Computed values

Ni8SbP2 (C2/m, monoclinic) by DFT (r2SCAN) -> density 8.35 g/cm³
La8ZnAl2 (Immm, orthorhombic) by DFT (r2SCAN) -> density 5.98 g/cm³